We ran PET-OMat-S (machine-learned potential) on Al6P5As in C222 and found that its formation energy is -0.60 eV per atom.
When an isolated sheet of SrTl₂O₂ in R3̄m, #166 (1 layer) is calculated with vdW-DF-cx, the formation energy is -1.64 eV per atom.
We ran PBEsol on Hf₃CuGa₃ in C2/m, #12 and found that its formation energy is -0.50 eV per atom.
When CoPd₂Al₃ in P4/mmm, #123 is calculated with N12 (remark: doubtful: it includes the strain energy of another functional's geometry), the formation energy is -0.79 eV per atom.
When Hf₂RuAl₃ in P6₃/mmc, #194 is calculated with SevenNet-0 (machine-learned potential), the formation energy is -0.62 eV per atom.
We ran SevenNet-0 (machine-learned potential) on BiSb3S2Se2Te2 in Cm (remark: doubtful: it includes the strain energy of another functional's geometry) and found that its formation energy is -0.25 eV per atom.
We ran r2SCAN on La3Sc3As2S in Cm and found that its formation energy is -1.23 eV per atom.
We ran HSE06 on ScHfAg₄ in P4/mmm, #123 (remark: doubtful: it includes the strain energy of another functional's geometry) and found that its formation energy is -0.15 eV per atom.
When Au₅Ag₂ in C2/c, #15 is calculated with r2SCAN, the formation energy is -0.05 eV per atom.
We ran r²SCAN+SOC on CaRhBi2 in P4/nmm (remark: doubtful: it includes the strain energy of another functional's geometry) and found that its formation energy is -0.51 eV per atom.
We ran PET-OMat-S (machine-learned potential) on Mo₄CoGaSe₂S₆ in R3m, #160 and found that its formation energy is -0.63 eV per atom.
We ran r2SCAN on VCr3Pt12 in Im-3m and found that its formation energy is -0.40 eV per atom.
We ran WC on TaNb2Ge2 in P4/mbm (remark: doubtful: it includes the strain energy of another functional's geometry) and found that its formation energy is -0.42 eV per atom.
We ran PET-OMAD-S (machine-learned potential) on Ti₄MoC₄ in I4/m, #87 and found that its formation energy is -0.81 eV per atom.
We ran PBEsol on Ca₄Mg₄Si₃Ge in I4mm, #107 and found that its formation energy is -0.47 eV per atom.
We ran MACE-MPA-0 (machine-learned potential) on Ni₂AgAl₃ in P4/mmm, #123 and found that its formation energy is -0.45 eV per atom.
When Sc₂Co₃CuAu₃ in Cm, #8 is calculated with MACE-MPA-0 (machine-learned potential), the formation energy is -0.35 eV per atom.
When Co₂Pt₃ in I4/mmm, #139 is calculated with MACE-MPA-0 (machine-learned potential), the formation energy is -0.09 eV per atom.
When Mg₃RhGa₂ in Immm, #71 is calculated with HSE06 (remark: doubtful: it includes the strain energy of another functional's geometry), the formation energy is -0.40 eV per atom.
When MoNi₂Al in P4/mmm, #123 is calculated with PBEsol, the formation energy is -0.32 eV per atom.
We ran r²SCAN+rVV10 on ScNi2Ag in P4/mmm and found that its formation energy is -0.24 eV per atom.
We ran r²SCAN+rVV10 on Zr4Co3RuSi4 in P-1 and found that its formation energy is -0.82 eV per atom.
When Nb₆InS₈ in P3, #143 is calculated with optB88-vdW (remark: doubtful: it includes the strain energy of another functional's geometry), the formation energy is -1.21 eV per atom.
When LaRu₂GeP in I4mm, #107 is calculated with r²SCAN+SOC, the formation energy is -0.98 eV per atom.